Computed values

Crystal, Symmetry, Case, Theory, Result
cubic rhenium trioxide, Pm-3m, "S on the O site, 1/24 substitution", DFT-r2SCAN, density of electronic states g(E) within roughly 0.4 eV on either side of the Fermi level 0.257 states/eV per atom
C5 Mo1 Ta2 Zr2, C2/m, "neutral Mo on the Ta site, cell size N_atoms = 30", r2SCAN+SOC, density of electronic states g(E) within roughly 0.4 eV on either side of the Fermi level 0.268 states/eV per atom
Hf5 Ir1 Ni2, Fmmm, "neutral Hf vacancy (15-fold site), cell size N_atoms = 32", SG4, density of electronic states g(E) within roughly 0.4 eV on either side of the Fermi level 0.999 states/eV per atom
Au3 In1 Sb1, Pmmn, -, DFT-PBEsol, density of electronic states g(E) within roughly 0.4 eV on either side of the Fermi level 0.375 states/eV per atom
Ge1 Ni1 Y1, Pnma, "La on the Y site, 1/8 substitution", DFT-HSE06, density of electronic states g(E) within roughly 0.4 eV on either side of the Fermi level 0.435 states/eV per atom
Cr1 Cu2 Ni5, I4/mmm, "Fe on the Cr site, 1/4 substitution", DFT-r2SCAN, density of electronic states g(E) within roughly 0.4 eV on either side of the Fermi level 0.870 states/eV per atom; spin polarization near the Fermi level -15.13 %; M_tot per cell 20.41 μB; highest spin magnetic moment among all atomic sites 3.224 μB
V2AgGa, P21/m, -, DFT (LDA), density of electronic states g(E) within roughly 0.4 eV on either side of the Fermi level 0.774 states/eV per atom
gamma-Nb4N3, -, "Ce on the Nb site (4-fold site), 25% Ce-doped", DFT (LDA), density of electronic states g(E) within roughly 0.4 eV on either side of the Fermi level 0.871 states/eV per atom